Calculated properties

Compound & Space group & Method & Remark & Result \\
\hline
Ga2AuCuO4 & P-6m2, no. 187 & DFT-r2SCAN & signs depend on the cell's orientation & piezoelectric strain constant d22 -0.3 pC/N \\
RhAsTe & P213 & DFT-r2SCAN & signs depend on the cell's orientation & piezoelectric strain constant d14 2.4 pC/N \\
AgPN2 & I-42d, no. 122 & DFT-r2SCAN & signs depend on the cell's orientation & piezoelectric strain constant d14 2.0 pC/N; piezoelectric strain constant d36 2.5 pC/N \\
ordered Mg0.5Zn0.5Te & Pmc2_1, no. 26 & r2SCAN+rVV10 and r2SCAN & signs depend on the cell's orientation & piezoelectric strain constant d15 -5.8 pC/N; piezoelectric strain constant d24 -4.6 pC/N; piezoelectric strain constant d31 -1.0 pC/N; piezoelectric strain constant d32 -1.4 pC/N; piezoelectric strain constant d33 1.8 pC/N \\
Gd3La5O12 & P1, no. 1 & r2SCAN and HSE06 & signs depend on the cell's orientation & piezoelectric strain constant d11 -0.6 pC/N; piezoelectric strain constant d12 0.1 pC/N; piezoelectric strain constant d13 0.0 pC/N; piezoelectric strain constant d14 -0.1 pC/N; piezoelectric strain constant d15 -0.1 pC/N; piezoelectric strain constant d16 -0.2 pC/N \\
SrGe6N8 & Imm2, no. 44 & DFT-r2SCAN & signs depend on the cell's orientation & piezoelectric strain constant d15 -17.9 pC/N; piezoelectric strain constant d24 1.1 pC/N; piezoelectric strain constant d31 -5.6 pC/N; piezoelectric strain constant d32 2.7 pC/N; piezoelectric strain constant d33 -4.7 pC/N \\
ε-InSe & P-6m2, no. 187 & r2SCAN+rVV10 and r2SCAN & signs depend on the cell's orientation & piezoelectric strain constant d22 0.1 pC/N \\
CrBaSeO6 & C2, no. 5 & r2SCAN and HSE06 & signs depend on the cell's orientation & piezoelectric strain constant d14 18.5 pC/N; piezoelectric strain constant d16 24.1 pC/N; piezoelectric strain constant d21 -0.4 pC/N; piezoelectric strain constant d22 1.3 pC/N; piezoelectric strain constant d23 1.0 pC/N; piezoelectric strain constant d25 -0.4 pC/N \\
CrCu2S4 & P-42m, no. 111 & r2SCAN+rVV10 and r2SCAN & signs depend on the cell's orientation & piezoelectric strain constant d14 8.7 pC/N; piezoelectric strain constant d36 7.2 pC/N \\
FeMnLa3S7 & P6_3, no. 173 & r2SCAN and HSE06 & signs depend on the cell's orientation & piezoelectric strain constant d14 1.6 pC/N; piezoelectric strain constant d15 -5.9 pC/N; piezoelectric strain constant d31 -15.5 pC/N; piezoelectric strain constant d33 43.0 pC/N \\
V2Ba3O3S4 & P6_3, no. 173 & r2SCAN and PBEsol+U & signs depend on the cell's orientation & piezoelectric strain constant d14 6.1 pC/N; piezoelectric strain constant d15 -4.3 pC/N; piezoelectric strain constant d31 -3.8 pC/N; piezoelectric strain constant d33 6.7 pC/N \\
Bi2La4O9 & P1, no. 1 & DFT-r2SCAN & signs depend on the cell's orientation & piezoelectric strain constant d31 -6.0 pC/N; piezoelectric strain constant d32 -2.1 pC/N; piezoelectric strain constant d33 0.6 pC/N; piezoelectric strain constant d34 4.5 pC/N; piezoelectric strain constant d35 -20.9 pC/N; piezoelectric strain constant d36 14.2 pC/N \\
ZnCaSrSb2 & Cmc2_1, no. 36 & r2SCAN+rVV10 and r2SCAN & signs depend on the cell's orientation & piezoelectric strain constant d15 3.0 pC/N; piezoelectric strain constant d24 12.3 pC/N; piezoelectric strain constant d31 4.4 pC/N; piezoelectric strain constant d32 10.5 pC/N; piezoelectric strain constant d33 -21.9 pC/N \\
MgCrP2O7 & C2 & r2SCAN+U and HSE06 & signs depend on the cell's orientation & piezoelectric strain constant d14 -12.4 pC/N; piezoelectric strain constant d16 8.4 pC/N; piezoelectric strain constant d21 -0.7 pC/N; piezoelectric strain constant d22 0.2 pC/N; piezoelectric strain constant d23 -0.1 pC/N; piezoelectric strain constant d25 1.1 pC/N \\
AuAsS & Pca2_1, no. 29 & r2SCAN+rVV10 and r2SCAN & signs depend on the cell's orientation & piezoelectric strain constant d15 -0.8 pC/N; piezoelectric strain constant d24 2.8 pC/N; piezoelectric strain constant d31 -7.2 pC/N; piezoelectric strain constant d32 1.1 pC/N; piezoelectric strain constant d33 3.5 pC/N \\
AlAsO4 & P3_121, no. 152 & DFT-r2SCAN & signs depend on the cell's orientation & piezoelectric strain constant d11 4.6 pC/N; piezoelectric strain constant d14 1.3 pC/N \\
ordered CuGa0.75Al0.25Se2 & P1, no. 1 & DFT-r2SCAN & signs depend on the cell's orientation & piezoelectric strain constant d21 -0.1 pC/N; piezoelectric strain constant d22 0.1 pC/N; piezoelectric strain constant d23 0.1 pC/N; piezoelectric strain constant d24 0.2 pC/N; piezoelectric strain constant d25 0.4 pC/N; piezoelectric strain constant d26 0.2 pC/N \\
MgFeTi4O10 & Amm2 & r2SCAN+U and HSE06 & signs depend on the cell's orientation & piezoelectric strain constant d15 3.0 pC/N; piezoelectric strain constant d24 0.1 pC/N; piezoelectric strain constant d31 0.6 pC/N; piezoelectric strain constant d32 -0.7 pC/N; piezoelectric strain constant d33 0.4 pC/N \\
ZnBeS2 & P-4m2 & DFT-r2SCAN & signs depend on the cell's orientation & piezoelectric strain constant d15 0.5 pC/N; piezoelectric strain constant d31 0.1 pC/N \\
YSiBO5 & P31 & DFT-r2SCAN & signs depend on the cell's orientation & piezoelectric strain constant d11 1.6 pC/N; piezoelectric strain constant d14 0.3 pC/N; piezoelectric strain constant d15 0.5 pC/N; piezoelectric strain constant d22 -0.3 pC/N; piezoelectric strain constant d31 -1.4 pC/N; piezoelectric strain constant d33 1.3 pC/N \\
GaScSr2S5 & Cmc2_1, no. 36 & DFT-r2SCAN & signs depend on the cell's orientation & piezoelectric strain constant d15 3.8 pC/N; piezoelectric strain constant d24 -2.0 pC/N; piezoelectric strain constant d31 0.4 pC/N; piezoelectric strain constant d32 4.4 pC/N; piezoelectric strain constant d33 -2.0 pC/N \\
Mg2CdO3 & Cc & DFT-r2SCAN & signs depend on the cell's orientation & piezoelectric strain constant d31 3.3 pC/N; piezoelectric strain constant d32 3.6 pC/N; piezoelectric strain constant d33 -7.4 pC/N; piezoelectric strain constant d35 -1.2 pC/N \\
InSe3 & P1, no. 1 & r2SCAN+rVV10 and r2SCAN & signs depend on the cell's orientation & piezoelectric strain constant d31 0.6 pC/N; piezoelectric strain constant d32 -2.5 pC/N; piezoelectric strain constant d33 -2.9 pC/N; piezoelectric strain constant d34 -2.7 pC/N; piezoelectric strain constant d35 -11.6 pC/N; piezoelectric strain constant d36 -2.6 pC/N \\
K2Pb2O3 & I213 & DFT-r2SCAN & signs depend on the cell's orientation & piezoelectric strain constant d14 1.1 pC/N \\